{"compound": "polar orthorhombic (Pca21) ZrO2 with Se on 1.56% of the anion sites", "system": "stress-free, Zr32O63Se cell, single domain, axis 1 the long one and 3 along the polarization as counted from fluorite", "method": "HSE06", "remark": "not checked against measurements", "d33 piezoelectric coefficient [pm/V]": -2.0, "d31 piezoelectric coefficient [pm/V]": -4.6, "d32 piezoelectric coefficient [pm/V]": -2.8, "d15 piezoelectric coefficient [pm/V]": -4.5, "d24 piezoelectric coefficient [pm/V]": 8.0, "d33,f of a substrate-clamped film along the c axis [pm/V]": -4.03}
{"compound": "aqueous In-P scission with HF as the etching species (In(OH)2(H2O)-PH2 cluster for InP)", "system": "no further explicit waters, etchant at 1 mol/L, an alternative to the lowest path found, a path on which the metal first binds the new group", "method": "ωB97M-V/C-PCM//B3LYP-D4", "remark": "this method missed its lab check; the metal has fewer neighbors than in many solids, so may react far more easily than its film; the metal may hold too few waters; ωB97M-V's barriers on metals are below measured ones", "free energy of activation ΔG_act (25 °C, max. rise from reactants or any prior minimum) [kJ mol⁻¹]": 107.6}